At the PBE level, Si5GeSb8 [Pm] shows a mean atomic volume of 33.2 A^3/atom.

At the PET-OMAD-S (machine-learned potential) level, ordered Ta0.2Nb0.8C [R-3m] (+3% biaxial strain in the (0001) plane) shows a mean atomic volume of 11.3 A^3/atom.

At the PBE+D3(BJ) level, ordered NbReS1.5Se2.5 [P3m1] shows a mean atomic volume of 19.3 A^3/atom.

At the rVV10 level, Ge2Te5V2 [P-3m1] (-0.5% biaxial strain in the (0001) plane) shows a mean atomic volume of 27.0 A^3/atom.